DFT results

Formula & Symmetry & System & Method & Remark & Density of states within about 0.2 eV of the Fermi level [states/eV per atom] \\
\hline
hexagonal Co6ScGe6(10-11) & No. 191 & 7.5 Å slab & HISS & - & 0.376 \\
Zr2TiCu & P4/mmm & (110) surface, 4.3 Å film & PBEsol & - & 1.108 \\
tetragonal MgCa2Ba(110) & No. 123 & 5.5 Å slab & WC & - & 1.416 \\
Mg3La3Pt2Pd & P-62m & (10-10) surface, 19.8 Å film & LDA & - & 0.823 \\
trigonal In6MgCa2 & No. 164 & - & rev-vdW-DF2 & doubtful & 0.395 \\
tetragonal Ga4V2Zr(101) & No. 139 & 8.0 Å slab & LDA & - & 0.895 \\
tetragonal MoZr5(110) & No. 123 & 4.7 Å slab & r2SCAN & - & 1.250 \\
La5RuTe4 & - & (001) film, about 10 Å thick (on the ordered crystal's own axes), with Ir for the outermost Ru & PBEsol & - & 0.885 \\